When a (111)-oriented NNi6Zn2 surface [Fm-3m, No. 225] (12.5 Å slab) is calculated with r2SCAN, the DOS within ~0.2 eV of E_F is 0.447 states/eV per atom.

We ran r2SCAN on As4S3SiY8 [R-3m, No. 166] and found that its length of lattice vector a is 8.108 Å and its lattice parameter c is 19.81 Å.

When a S_I center in CaINSr [P6_3mc, No. 186] (1-in-8 replacement) is calculated with r2SCANh, the calculated largest eigenvalue gap in the neighborhood of the Fermi level is 2.691 eV, the calculated energy separation between the highest filled and lowest empty states is 0.000 eV, the total spin moment m_s of the cell is 1 μ_B and the largest atomic spin magnetic moment is 0.317 μ_B.

We ran GFN1-xTB (tight binding) on a Ge_Ti center in Se4Ti3 [P6_3/m, No. 176] (1-in-12 replacement) and found that its DOS within ~0.4 eV of E_F is 2.667 states/eV per atom.

We ran LDA on Fe substituting for Ni (site 2 of 3) in Co3Pd2Ni3 [P3m1] (8.33% Fe) and found that its DOS within ~0.4 eV of E_F is 1.162 states/eV per atom, its spin polarization around the Fermi energy is -63.64 %, its total spin moment m_s of the cell is 32.76 μ_B and its largest atomic spin magnetic moment is 2.809 μ_B.

We ran TM on a (110)-oriented NiO2Sb surface [C222_1, No. 20] (8.8 Å slab) and found that its net spin moment is 0.26 μB/atom.

When a (110)-oriented MgMoZr2 surface [P4/mmm, No. 123] (4.8 Å slab) is calculated with r2SCAN, the DOS within ~0.2 eV of E_F is 0.974 states/eV per atom.

When a neutral Vac_In center (site 2 of 7) in GaIn7S4Se4 [P1, No. 1] (32 atoms per supercell) is calculated with r2SCAN+D3(BJ) (remark: doubtful: the moment doesn't fit the electron count, so bands are partly filled on this k-mesh), the total spin moment m_s of the cell is 0.777 μ_B and the largest atomic spin magnetic moment is 0.133 μ_B.

We ran r2SCAN on a (100)-oriented Ga2InP3 surface [C2/m, No. 12] (11.9 Å slab) and found that its electron affinity is 4.10 eV.

When Al2AsGa3N3Sb [Cm, No. 8] is calculated with r2SCAN (remark: doubtful: the cell and its end members may not have kept one structure), the mixing energy relative to Ga3Al2N3As2 and Ga3Al2N3Sb2 in the Cm structure is 66.76 meV atom⁻¹.

We ran BEEF-vdW on a neutral Hf_Ru center in HfNiRuSi2 [I-4m2, No. 119] (25 atoms per supercell) and found that its DOS within ~0.4 eV of E_F is 0.496 states/eV per atom.

We ran r2SCAN on the (010) surface of InGa3PAs3 [P1] (4.0 Å film) and found that its VBM depth below vacuum is 5.52 eV.

When a (0001)-oriented Ag6Al surface [R-3, No. 148] (11.6 Å slab) is calculated with HSE06 (remark: doubtful: it includes the strain energy of another functional's geometry), the surface formation energy is 0.86 J m-2.

We ran LDA on an Au_Cu center (4-fold site) in Ba2Cu3MgSb4 [C222, No. 21] (1-in-9 replacement) and found that its DOS within ~0.4 eV of E_F is 0.184 states/eV per atom.

We ran HSE06 on a F_O center (2-fold site) in CdO6PtRh2 [Cmmm, No. 65] (1-in-24 replacement) and found that its DOS within ~0.4 eV of E_F is 0.280 states/eV per atom.

When Zr substituting for Sc in CaScB4 [P6/mmm] (1 in 4) is calculated with WC, the DOS within ~0.4 eV of E_F is 0.263 states/eV per atom.

When a (11-20)-oriented AgAl3Ni2 surface [P3m1, No. 156] (5.6 Å slab) is calculated with GAM (remark: doubtful: it includes the strain energy of another functional's geometry), the surface formation energy is 1.89 J m-2.

We ran PBEsol on a (100)-oriented Ga4Mg3Zn surface [Immm, No. 71] (4.5 Å slab) (remark: doubtful) and found that its DOS within ~0.2 eV of E_F is 0.511 states/eV per atom.

When a (101)-oriented Al2NbTa2 surface [P4/mbm, No. 127] (12.4 Å slab) is calculated with PBEsol, the DOS within ~0.2 eV of E_F is 0.537 states/eV per atom.

When a neutral H_i center in AlSi2Ta5 [I4/mcm, No. 140] (32 atoms per supercell) is calculated with PBEsol, the DOS within ~0.4 eV of E_F is 0.285 states/eV per atom.

We ran r2SCAN+SOC on In2Ga2PSb3 [R-3m] and found that its DOS within ~0.2 eV of E_F is 0.436 states/eV per atom.

We ran rev-vdW-DF2 on a P_N center in AgH4NS4W [I-4, No. 82] (1-in-4 replacement) and found that its ΔE_sub is 2.02 eV.

We ran HSE06 on a Sn_Pb center in I4Na2Pb [Cmmm, No. 65] (25% Sn substitution) and found that its calculated largest eigenvalue gap in the neighborhood of the Fermi level is 3.161 eV and its calculated energy separation between the highest filled and lowest empty states is 3.161 eV.

When a neutral Pd_Mg center (next to 2 Ca, 9 Mg and 1 Pd) in CaMg11Pd [P-1, No. 2] (26-site supercell, all Δμ = 0 relative to the elemental phases) is calculated with PBEsol, the E_form is -1.26 eV.

When a Cd_Ca center in Al4CaNi2Sc [Amm2, No. 38] (1-in-4 replacement) is calculated with r2SCAN, the DOS within ~0.4 eV of E_F is 0.442 states/eV per atom.

When La3NiSi3 [Imm2, No. 44] is calculated with LDA, the DOS within ~0.2 eV of E_F is 0.841 states/eV per atom.

When a neutral La vacancy in LaAl3Si [I4mm] (25-atom cell) is calculated with v2-sregTM, the DOS within ~0.4 eV of E_F is 0.448 states/eV per atom.

When CoFeLa2N2Sn2 [P-4m2, No. 115] is calculated with SOGGA, the DOS within ~0.4 eV of E_F is 0.628 states/eV per atom, the spin polarization around the Fermi energy is -40.64 % and the largest atomic spin magnetic moment is 2.188 μ_B.

We ran HSE06 on a film, in (110) orientation, of Au2MnZn (film thickness ~9 Å) and found that its calculated band gap is 0.00 eV.

When a (111)-oriented Ir3Mn surface [Pm-3m, No. 221] (6.5 Å slab) is calculated with r2SCAN, the work function φ is 5.06 eV.

When a film, in (100) orientation, of Au3CuIn (with a thickness of about 8 Å, orientation given in the ordered crystal's own axes) is calculated with HSE06, the work function φ is 4.46 eV.

When the (100) surface of Sc5BiSe4 [Immm] (7.8 Å film) is calculated with BEEF-vdW, the work function φ is 3.69 eV.